Calculated properties

Compound	System	Functional	Remark	Electron affinity (EA) [eV]
Ga₄TeSe₂S	2D form	r²SCAN	doubtful	3.67
LaOBiS₂	2D form, ε_biax = +2% in plane	PBEsol	-	4.59